First-principles data

ZrNi2In5 [I4/mmm] by DFT-r2SCAN => density of states within about 0.2 eV of the Fermi energy 0.359 states/eV per atom
MgCo2BiO6 [R3], -3% biaxial strain in the (0001) plane by DFT-r2SCAN => density of states within about 0.2 eV of the Fermi energy 0.373 states/eV per atom, strain energy per atom 22.06 meV per atom, half-trace of the in-plane stress tensor (compression negative) -11.68 GPa